Calculated properties

compound; symmetry; case; theory; remark; result
Mn1 Se1; P63/mmc, #194; pressurized to 16 GPa; r2SCAN; "not the ground state; doubtful: it relaxed to a cell whose proportions differ from the given one's by over 8%"; "electronic density of states near the Fermi level (within about 0.2 eV) 0.507 states/eV per atom; mean Fermi speed 4.479 10⁵ m/s; degree of spin polarisation around E_F 26.89 %; largest local magnetic moment (spin contribution) 4.157 Bohr magnetons"
LaTiFe4Si4; C2/m; -; PBE; -; "electronic density of states near the Fermi level (within about 0.2 eV) 0.934 states/eV per atom; degree of spin polarisation around E_F -15.14 %"
Cl1 Nb1 P1; P-6m2, #187; -; optB88-vdW; -; electronic density of states near the Fermi level (within about 0.2 eV) 0.526 states/eV per atom
Mg2 Sc1 Ta1; Pmm2, #25; (001) biaxial strain, ε_∥ = +2%, ε_⊥ = 0; vdW-DF2; -; electronic density of states near the Fermi level (within about 0.2 eV) 0.940 states/eV per atom
Cd1 O2 Zn1; P4/nmm, #129; -; PBEsol; -; electronic density of states near the Fermi level (within about 0.2 eV) 0.179 states/eV per atom
Mg2Co3Fe3C2; P-4m2; -; PBEsol; -; "electronic density of states near the Fermi level (within about 0.2 eV) 0.791 states/eV per atom; degree of spin polarisation around E_F -70.72 %; largest local magnetic moment (spin contribution) 1.458 Bohr magnetons"
CdSnSe2; P-4m2; on the lattice of CdZnSe2; PBEsol; -; "electronic density of states near the Fermi level (within about 0.2 eV) 0.273 states/eV per atom; mean Fermi speed 3.749 10⁵ m/s"
Si1 V1; Fm-3m, #225; -; LDA; -; "electronic density of states near the Fermi level (within about 0.2 eV) 0.921 states/eV per atom; mean Fermi speed 3.731 10⁵ m/s; elastic constant C11 358.4 GPa; elastic constant C12 55.22 GPa; elastic constant C44 -1.29 GPa"